First-principles data

SiF3-Si(SiH3)(GeH3)2/H2O etch reaction (SiGe cluster model, Si-Si bond breaking, aqueous), associative mechanism, in pure water, 3 extra water molecules treated explicitly / ωB97M-V/SMD//B3LYP-D4 (remark: this method missed its lab check; the change with temperature is unreliable) / Gibbs energy barrier at 80 °C (largest rise from the reactants or any minimum reached first) 82.3 kJ/mol / log10 of the Eyring rate per bond in s⁻¹ (80 °C, in pure water) 0.7 / Gibbs energy barrier at 160 °C (largest rise from the reactants or any minimum reached first) 95.7 kJ/mol / log10 of the Eyring rate per bond in s⁻¹ (160 °C, in pure water) 1.4
H3O⁺-mediated acid hydrolysis of Si(OH)3-F at the silicon–fluorine bond in aqueous media, 6 added explicit waters, c(etchant) = 1 mol/L, along the associative path / ωB97M-V/SMD//B3LYP-D4 (remark: this method missed its lab check; the change with temperature is unreliable; probably too high, as the hydronium must stay beside the bond) / Gibbs energy barrier at 80 °C (largest rise from the reactants or any minimum reached first) 89.6 kJ/mol / log10 of the Eyring rate per bond in s⁻¹ (80 °C, 1 mol/L of etchant) -0.4 / Gibbs energy barrier at 160 °C (largest rise from the reactants or any minimum reached first) 107.9 kJ/mol / log10 of the Eyring rate per bond in s⁻¹ (160 °C, 1 mol/L of etchant) -0.1
the aqueous cleavage of the Zn-O bond of Zn(OH)(H2O)2-OSn(OH)3 (a cluster model of an oxide of In, Ga, Zn or Sn, such as IGZO or ITO) by oxalic acid, 3 further explicit waters, etchant at 1 mol/L, a path on which the metal first binds the new group / ωB97M-V/SMD//B3LYP-D4 (remark: this method missed its lab check; the change with temperature is unreliable; the metal has fewer neighbors than in many solids, so may react far more easily than its film; the metal may hold too few waters; ωB97M-V's barriers on metals are below measured ones; forms with a further bridge, which can be much lower, were left out) / Gibbs energy barrier at 80 °C (largest rise from the reactants or any minimum reached first) 9.7 kJ/mol / log10 of the Eyring rate per bond in s⁻¹ (80 °C, 1 mol/L of etchant) 11.4
attack of HF(aq) that breaks the Si–N bond of Si(OH)3-NH2 (a cluster representing silicon nitride), 2 added explicit waters, c(etchant) = 1 mol/L, along the associative path / ωB97M-V/SMD//B3LYP-D4 (remark: this method missed its lab check; the change with temperature is unreliable; ωB97M-V's Si-N barriers are far below those from measured etch rates) / Gibbs energy barrier at 80 °C (largest rise from the reactants or any minimum reached first) 29.5 kJ/mol / log10 of the Eyring rate per bond in s⁻¹ (80 °C, 1 mol/L of etchant) 8.5
the aqueous cleavage of the Ge-Ge bond of GeH2-Ge on an edge of a ten-atom cage cut from germanium and capped with H, as on a (100) face (a cluster model of germanium) by water, 3 further explicit waters, in pure water, direct path with no adduct / ωB97M-V/SMD//B3LYP-D4 (remark: this method missed its lab check; the change with temperature is unreliable; rough, as its top isn't a saddle; ωB97M-V's barriers for Ge and SiGe are far above those from measured etch rates) / Gibbs energy barrier at 80 °C (largest rise from the reactants or any minimum reached first) 173.0 kJ/mol / log10 of the Eyring rate per bond in s⁻¹ (80 °C, in pure water) -12.7 / Gibbs energy barrier at 160 °C (largest rise from the reactants or any minimum reached first) 185.4 kJ/mol / log10 of the Eyring rate per bond in s⁻¹ (160 °C, in pure water) -9.4
the aqueous cleavage of the Si-N bond of SiF3-N(SiH3)2 (a cluster model of silicon nitride) by water (helped by F⁻), 3 further explicit waters, etchant at 1 mol/L, associative path / ωB97M-V/SMD//B3LYP-D4 (remark: this method missed its lab check; the change with temperature is unreliable; another of the molecules may react from a side branch more easily; ωB97M-V's Si-N barriers are far below those from measured etch rates) / Gibbs energy barrier at 80 °C (largest rise from the reactants or any minimum reached first) 65.6 kJ/mol / log10 of the Eyring rate per bond in s⁻¹ (80 °C, 1 mol/L of etchant) 3.2
the aqueous cleavage of the Si-Si bond of SiH(SiH3)2-SiH3 (a cluster model of silicon) by OH⁻, 4 further explicit waters, etchant at 1 mol/L, associative path / ωB97M-V/SMD//B3LYP-D4 (remark: this method missed its lab check; the change with temperature is unreliable) / Gibbs energy barrier at 80 °C (largest rise from the reactants or any minimum reached first) 66.5 kJ/mol / log10 of the Eyring rate per bond in s⁻¹ (80 °C, 1 mol/L of etchant) 3.0
OH⁻-mediated Si–O bond scission in aqueous SiF3-OZr(OH)3 (a molecular model of zirconium silicate), 3 added explicit waters, c(etchant) = 1 mol/L, along the associative path / ωB97M-V/SMD//B3LYP-D4 (remark: this method missed its lab check; the change with temperature is unreliable; the metal has fewer neighbors than in many solids, so may react far more easily than its film; the metal may hold too few waters; forms with a further bridge, which can be much lower, were left out) / Gibbs energy barrier at 80 °C (largest rise from the reactants or any minimum reached first) 45.5 kJ/mol / log10 of the Eyring rate per bond in s⁻¹ (80 °C, 1 mol/L of etchant) 6.1
aqueous Si-N bond scission in Si(NH2)(OH)2-NHSiH3 (a cluster representing silicon nitride) by HF in the presence of H3O⁺, 3 extra explicit H2O, [preassociated etchant] = 1 M, associative mechanism / ωB97M-V/SMD//B3LYP-D4 (remark: this method missed its lab check; the change with temperature is unreliable; probably overstates the barrier, as another protonated group would leave first; rough, as its top isn't a saddle; ωB97M-V's Si-N barriers are far below those from measured etch rates) / Gibbs energy barrier at 80 °C (largest rise from the reactants or any minimum reached first) 26.5 kJ/mol / log10 of the Eyring rate per bond in s⁻¹ (80 °C, 1 mol/L of preassociated etchant) 8.9
aqueous cleavage of the Zn-O bond of Zn(OH)(H2O)2-OSn(OH)3 (a cluster model of an oxide of In, Ga, Zn or Sn, such as IGZO or ITO) by water, microsolvated by 3 additional waters, hydrolysis in pure water / ωB97M-V/SMD//B3LYP-D4 (remark: this method missed its lab check; the change with temperature is unreliable; the metal has fewer neighbors than in many solids, so may react far more easily than its film; the metal may hold too few waters; ωB97M-V's barriers on metals are below measured ones; forms with a further bridge, which can be much lower, were left out) / Gibbs energy barrier at 80 °C (largest rise from the reactants or any minimum reached first) 32.4 kJ/mol / log10 of the Eyring rate per bond in s⁻¹ (80 °C, in pure water) 8.1 / Gibbs energy barrier at 160 °C (largest rise from the reactants or any minimum reached first) 32.2 kJ/mol / log10 of the Eyring rate per bond in s⁻¹ (160 °C, in pure water) 9.1
Ge-Si bond oxidation in an aqueous medium with H2O2 as the oxidizing agent (SiGe represented by a Ge(SiH3)(OH)2-SiH3 cluster), 1 M etchant solution, multistep oxidation mechanism, no additional H₂O modeled explicitly / ωB97M-V/SMD//B3LYP-D4 (remark: this method missed its lab check; the change with temperature is unreliable; ωB97M-V's barriers for Ge and SiGe are far above those from measured etch rates) / Gibbs energy barrier at 80 °C (largest rise from the reactants or any minimum reached first) 118.6 kJ/mol / log10 of the Eyring rate per bond in s⁻¹ (80 °C, 1 mol/L of etchant) -4.7
H3O⁺-assisted hydrolysis of the Ge–N bond of GeF3-NHGe(OH)3 (a model cluster for the oxidized germanium nitride surface) in water, 3 added explicit waters, c(etchant) = 1 mol/L, along the associative path / ωB97M-V/SMD//B3LYP-D4 (remark: this method missed its lab check; the change with temperature is unreliable; probably too high, as the hydronium must stay beside the bond) / Gibbs energy barrier at 80 °C (largest rise from the reactants or any minimum reached first, even off the path) 55.3 kJ/mol / log10 of the Eyring rate per bond in s⁻¹ (80 °C, 1 mol/L of etchant) 4.7 / Gibbs energy barrier at 160 °C (largest rise from the reactants or any minimum reached first, even off the path) 62.1 kJ/mol / log10 of the Eyring rate per bond in s⁻¹ (160 °C, 1 mol/L of etchant) 5.5
aqueous oxidation of the Si-H bond of SiH(CH3)2-H (a cluster model of hydrogen-rich SiC or SiCO) by H2O2, 3 additional explicit water molecules, 1 M etchant, single-step oxidation / ωB97M-V/SMD//B3LYP-D4 (remark: this method missed its lab check; the change with temperature is unreliable) / Gibbs energy barrier at 80 °C (largest rise from the reactants or any minimum reached first) 157.0 kJ/mol / log10 of the Eyring rate per bond in s⁻¹ (80 °C, 1 mol/L of etchant) -10.4
Si–Si bond oxidation in Si(SiH3)(OH)2-SiH3 (Si cluster model) by aqueous HO2⁻, 1 M etchant solution, multistep oxidation mechanism, no additional H₂O modeled explicitly / ωB97M-V/SMD//B3LYP-D4 (remark: this method missed its lab check; the change with temperature is unreliable; with so few waters the barrier may be far off) / Gibbs energy barrier at 80 °C (largest rise from the reactants or any minimum reached first) 25.9 kJ/mol / log10 of the Eyring rate per bond in s⁻¹ (80 °C, 1 mol/L of etchant) 9.0
wet-etch step hydrolysing the Ge-H bond of Ge(GeH3)3-H (Ge cluster model) with water and assisting H3PO4, 1 M etchant, +3 explicit H2O, direct reaction, no adduct formed / ωB97M-V/SMD//B3LYP-D4 (remark: this method missed its lab check; the change with temperature is unreliable; ωB97M-V's barriers for Ge and SiGe are far above those from measured etch rates) / Gibbs energy barrier at 80 °C (largest rise from the reactants or any minimum reached first) 167.7 kJ/mol / log10 of the Eyring rate per bond in s⁻¹ (80 °C, 1 mol/L of etchant) -11.9 / Gibbs energy barrier at 160 °C (largest rise from the reactants or any minimum reached first) 183.7 kJ/mol / log10 of the Eyring rate per bond in s⁻¹ (160 °C, 1 mol/L of etchant) -9.2
Si-Si bond cleavage in SiF3-SiH2F (a cluster model of silicon) by HF2⁻ in aqueous solution, 3 added explicit waters, c(etchant) = 1 mol/L, along the associative path / ωB97M-V/SMD//B3LYP-D4 (remark: this method missed its lab check; the change with temperature is unreliable) / Gibbs energy barrier at 80 °C (largest rise from the reactants or any minimum reached first) 55.9 kJ/mol / log10 of the Eyring rate per bond in s⁻¹ (80 °C, 1 mol/L of etchant) 4.6